Calculated properties

When Sr3Cu2In4 (C2/m) is calculated with DFT-PBEsol, the minimum optical phonon frequency ω_min at the Γ point (imaginary modes negative) is 42.55 cm^-1.

We ran BEEF-vdW on TaLaGe (P4/nmm) and found that its electronic density of states near the Fermi level (within about 0.2 eV) is 0.763 states/eV per atom.

We ran rSCAN on La4Si3 (I-43d) and found that its E_form is -0.77 eV atom⁻¹.

We ran r2SCAN+rVV10 on the (10-10) surface of MoNi5 (P-62m) (7.5 Å film) and found that its electronic density of states near the Fermi level (within about 0.2 eV) is 1.134 states/eV per atom.

We ran HSE12 on a film, in (010) orientation, of YLuO4 (around 7 Å in thickness, indices relative to the ordered structure's axes, outermost Lu exchanged for Sc) and found that its electron affinity (EA) is 1.15 eV.

When Al2Se2Te (I41md) is calculated with DFT-PBEsol (remark: doubtful), the harmonic average of the effective mass of holes over crystal directions is 0.518 m0.

When the (010) surface of PdV4 (Fmmm) (6.4 Å thick layer) is calculated with MEAM (force field), the surface energy is 2.54 J/m^2.

When a Si atom occupying a P lattice site in In2PSb (P3m1) (1/9 substitution) is calculated with DFT-PBEsol, the electronic density of states near the Fermi level (within about 0.4 eV) is 0.137 states/eV per atom.

When AlGa8Ni6 (R-3) is calculated with HISS, the electronic density of states near the Fermi level (within about 0.4 eV) is 0.198 states/eV per atom.

We ran hybrid DFT (HSE06) on the (11-20) surface of ThNa2F6 (P-31m) (8.4 Å thick layer) and found that its ionization potential (IP) is 8.57 eV.

We ran rMS-RPBEl on the (101) surface of Ga4V2Ca (I4/mmm) (8.1 Å thick layer) (remark: doubtful: it includes the strain energy of another functional's geometry) and found that its surface energy is 1.45 J/m^2.

When a Ga atom occupying a Ge lattice site (next to 1 Ge, 1 Si and 2 Sn) in Sn5Ge2Si9 (P1) (1/4 substitution) is calculated with DFT-PBEsol, the lattice parameter a is 4.006 Å, the cell parameter along the b axis is 7.175 Å, the lattice parameter c is 14.09 Å, the average distance from the dopant site to its 4 nearest neighbors is 2.479 Å and the relative change in mean atomic volume is -0.216 %.

When HfZrAg (I4mm) is calculated with DFT (LDA) (remark: doubtful: it includes the strain energy of another functional's geometry), the E_form is -0.11 eV atom⁻¹.

We ran DFT (r2SCAN) on As substituting for Se (next to 1 Ti and 2 Zr) in ZrTiSe4 (P2/m) (1 in 16) and found that its electronic density of states near the Fermi level (within about 0.4 eV) is 0.216 states/eV per atom.

We ran DFT (r2SCAN) on ZrSrPI (R3m) and found that its lattice parameter a is 4.101 Å and its lattice parameter c is 22.75 Å.

We ran DFT (r2SCAN) on a two-dimensional structure of MoV2Se6 (C2/m) (layer count 1) and found that its calculated electronic band gap is 0.00 eV.